Task: estimate the TASK result for PbZn5Se2Te4 (P3m1) (on the lattice of HgZn5Se2Te4).
Answer: calculated Eg^dir 1.826 eV

Q: What does vdW-DF3-opt2 give for ordered Sn0.5Ge0.125Si0.375 (P3m1)?
A: The density of states N(E) averaged over approximately EF ± 0.2 eV is 0.265 states/eV per atom.

Task: estimate the DFT-PBEsol result for Sc2Zr2Se3S3 (Pm).
Answer: V/N 22 A^3/atom

Q: What does DFT-PBEsol give for Sr2IrInO6 (C2/m)?
A: The ΔHf is -1.9 eV atom⁻¹.